{"formula": "rubidium niobate", "sg": "R3m", "xc": "r2SCAN meta-GGA", "minimum optical phonon frequency ω_min at the Γ point (imaginary modes negative) [cm-1]": 164.5, "one-third of the trace of the high-frequency dielectric tensor": 4.678, "static refractive index n(0) averaged over directions": 2.163, "refractive index difference n_e − n_o": -0.135}
{"formula": "BeCdZn2Se4", "sg": "Cm", "xc": "PET-MAD-S 1.6 (machine-learned potential)", "minimum optical phonon frequency ω_min at the Γ point (imaginary modes negative) [cm-1]": 47.84}
{"formula": "Ga2Cr4VTa", "sg": "I4/mmm", "xc": "DFT (PBEsol)", "remark": "doubtful", "minimum optical phonon frequency ω_min at the Γ point (imaginary modes negative) [cm-1]": 37.87}
{"formula": "Mn2BaSb2", "sg": "I4/mmm", "case": "+3% [100] uniaxial strain, lateral dimensions fixed", "xc": "DFT (PBEsol)", "remark": "not the ground state", "minimum optical phonon frequency ω_min at the Γ point (imaginary modes negative) [cm-1]": 21.39}
{"formula": "GaZnAl4", "sg": "P4/mmm", "xc": "DFT (PBEsol)", "minimum optical phonon frequency ω_min at the Γ point (imaginary modes negative) [cm-1]": 61.44, "basal-plane ρ_e-ph at 300 K [μΩ·cm]": 4.108, "phonon contribution to the c-axis resistivity at 300 K [μΩ·cm]": 5.304, "electron-phonon coupling parameter": 0.509, "electron mean free path λ (300 K) [nm]": 14.56}
{"formula": "PtIr2Ti3", "sg": "P4/mmm", "case": "+2.4% (001) biaxial strain", "xc": "DFT (PBEsol)", "minimum optical phonon frequency ω_min at the Γ point (imaginary modes negative) [cm-1]": 60.99}
{"formula": "PdIn2", "sg": "I4/mcm", "case": "+0.8% biaxial strain in the (100) plane", "xc": "HSE06 hybrid DFT", "minimum optical phonon frequency ω_min at the Γ point (imaginary modes negative) [cm-1]": 75.54}
{"formula": "TiSn2S2Se4", "sg": "P-3m1", "case": "+1.5% (0001) biaxial strain", "xc": "r2SCAN+D3(BJ)", "minimum optical phonon frequency ω_min at the Γ point (imaginary modes negative) [cm-1]": -92.83}
{"formula": "Li2BeSiTe4", "sg": "I-4", "xc": "DFT (PBEsol)", "minimum optical phonon frequency ω_min at the Γ point (imaginary modes negative) [cm-1]": 46.65, "one-third of the trace of the high-frequency dielectric tensor": 7.236, "isotropic average of the lattice thermal conductivity tensor at 300 K [W m-1 K-1]": 4.041, "lattice thermal conductivity perpendicular to the c axis at 300 K [W m-1 K-1]": 3.746, "κ_L along the c axis at 300 K [W m-1 K-1]": 4.633, "isotropic average of the lattice thermal conductivity tensor at 300 K in the absence of isotopic disorder [W m-1 K-1]": 4.143}
{"formula": "M'-gadolinium tantalate", "case": "-1% (001) biaxial strain", "xc": "PET-OMat-S (machine-learned potential)", "minimum optical phonon frequency ω_min at the Γ point (imaginary modes negative) [cm-1]": 102.0}
{"formula": "rutile stannic oxide", "sg": "P4_2/mnm", "case": "+2% (100) biaxial strain", "xc": "rigid-ion Morse (force field)", "minimum optical phonon frequency ω_min at the Γ point (imaginary modes negative) [cm-1]": 169.2}
{"formula": "SnMg6S8", "sg": "Fm-3m", "xc": "r2SCAN meta-GGA", "minimum optical phonon frequency ω_min at the Γ point (imaginary modes negative) [cm-1]": 110.5, "one-third of the trace of the high-frequency dielectric tensor": 5.128, "static refractive index n(0) averaged over directions": 2.265, "refractive index difference n_e − n_o": 0.000}
{"formula": "macedonite (lead titanium oxide)", "case": "uniaxially strained by -1% along [100]", "xc": "DFT (PBEsol)", "minimum optical phonon frequency ω_min at the Γ point (imaginary modes negative) [cm-1]": 97.03}
{"formula": "AlGaNP", "sg": "P3m1", "xc": "r2SCAN meta-GGA", "remark": "doubtful", "minimum optical phonon frequency ω_min at the Γ point (imaginary modes negative) [cm-1]": 73.68}
{"formula": "Sr2MgSb2", "sg": "Cmc21", "case": "-0.8% uniaxial strain along [001]", "xc": "DFT (PBEsol)", "minimum optical phonon frequency ω_min at the Γ point (imaginary modes negative) [cm-1]": 59.22}
{"formula": "MoTaSi2C4", "sg": "P3m1", "case": "4 GPa", "xc": "HSE06 hybrid DFT", "minimum optical phonon frequency ω_min at the Γ point (imaginary modes negative) [cm-1]": 67.68}
{"formula": "AuSbF6", "sg": "R-3", "xc": "HISS", "minimum optical phonon frequency ω_min at the Γ point (imaginary modes negative) [cm-1]": 31.91}
{"formula": "Zn6Se2TeS3", "sg": "P1", "xc": "r2SCAN meta-GGA", "minimum optical phonon frequency ω_min at the Γ point (imaginary modes negative) [cm-1]": 59.46, "one-third of the trace of the high-frequency dielectric tensor": 6.209, "static refractive index n(0) averaged over directions": 2.492}
{"formula": "Ni3In", "sg": "Pm-3m", "xc": "HSE06 hybrid DFT", "minimum optical phonon frequency ω_min at the Γ point (imaginary modes negative) [cm-1]": 147.2}
{"formula": "InScSe2", "sg": "P6_3/mmc", "case": "lattice parameters set to ScInS2 values", "xc": "MACE-MPA-0 (machine-learned potential)", "minimum optical phonon frequency ω_min at the Γ point (imaginary modes negative) [cm-1]": 47.02}
{"formula": "Ta4Mo", "sg": "R-3m", "case": "+1.5% uniaxial strain along [11-20]", "xc": "EAM (force field)", "minimum optical phonon frequency ω_min at the Γ point (imaginary modes negative) [cm-1]": 111.9}
{"formula": "Ga2SeTe2", "sg": "Cc", "case": "-1.5% (010) biaxial strain", "xc": "r2SCAN meta-GGA", "minimum optical phonon frequency ω_min at the Γ point (imaginary modes negative) [cm-1]": 42.06, "one-third of the trace of the high-frequency dielectric tensor": 8.109, "static refractive index n(0) averaged over directions": 2.848}
{"formula": "Cd5STe4", "sg": "R3m", "xc": "Stillinger-Weber (force field)", "minimum optical phonon frequency ω_min at the Γ point (imaginary modes negative) [cm-1]": 31.86}
{"formula": "TaLaCa2O6", "sg": "R-3", "case": "+1.6% biaxial (0001) strain at constant perpendicular cell length", "xc": "DFT (PBEsol)", "minimum optical phonon frequency ω_min at the Γ point (imaginary modes negative) [cm-1]": 118.2, "one-third of the trace of the high-frequency dielectric tensor": 4.420, "static refractive index n(0) averaged over directions": 2.102, "refractive index difference n_e − n_o": -0.007}
{"formula": "AuPdAgIn", "sg": "Pmmm", "xc": "DFT (PBEsol)", "minimum optical phonon frequency ω_min at the Γ point (imaginary modes negative) [cm-1]": 88.44}
{"formula": "hexagonal diamond tin", "case": "-1.5% biaxial (0001) strain at constant perpendicular cell length", "xc": "MACE-MPA-0 (machine-learned potential)", "minimum optical phonon frequency ω_min at the Γ point (imaginary modes negative) [cm-1]": 33.97}
{"formula": "IrPd", "sg": "P4/mmm", "xc": "DFT (PBEsol)", "minimum optical phonon frequency ω_min at the Γ point (imaginary modes negative) [cm-1]": 160.1, "basal-plane ρ_e-ph at 300 K [μΩ·cm]": 8.048, "phonon contribution to the c-axis resistivity at 300 K [μΩ·cm]": 7.662, "electron-phonon coupling parameter": 0.400, "electron mean free path λ (300 K) [nm]": 6.779}
{"formula": "CaSrBa2Te4", "sg": "P2/m", "xc": "DFT (PBEsol)", "minimum optical phonon frequency ω_min at the Γ point (imaginary modes negative) [cm-1]": 43.96, "one-third of the trace of the high-frequency dielectric tensor": 6.474, "isotropic average of the lattice thermal conductivity tensor at 300 K [W m-1 K-1]": 3.946, "isotropic average of the lattice thermal conductivity tensor at 300 K in the absence of isotopic disorder [W m-1 K-1]": 4.007, "static refractive index n(0) averaged over directions": 2.545}
{"formula": "GePb2Si2C4Sn", "sg": "P1", "xc": "PET-MAD-S 1.6 (machine-learned potential)", "minimum optical phonon frequency ω_min at the Γ point (imaginary modes negative) [cm-1]": 85.32}
{"formula": "PbSe2", "sg": "I4/mcm", "case": "+0.75% biaxial strain in the (001) plane", "xc": "DFT (PBEsol)", "minimum optical phonon frequency ω_min at the Γ point (imaginary modes negative) [cm-1]": -46.85}
{"formula": "Ga4P3As", "sg": "P3m1", "xc": "HSE06 hybrid DFT", "minimum optical phonon frequency ω_min at the Γ point (imaginary modes negative) [cm-1]": 59.39}
{"formula": "VTiSi2C4", "sg": "P3m1", "case": "on the lattice of WTiSi2C4", "xc": "r2SCAN meta-GGA", "minimum optical phonon frequency ω_min at the Γ point (imaginary modes negative) [cm-1]": 100.2}